At the rev-vdW-DF2 level, HCHO adsorbed on Mo(110) precovered with 10.7 O per nm² (1.12 nm² cell) (remark: the layer has a lower arrangement that the search missed) shows a shortest bond from adsorbate C to surface Mo of 2.43 Å, a shortest bond from adsorbate O to surface Mo of 2.07 Å, a longest C-H bond length within the adsorbate of 1.12 Å and a C-O bond length within the adsorbate of 1.42 Å.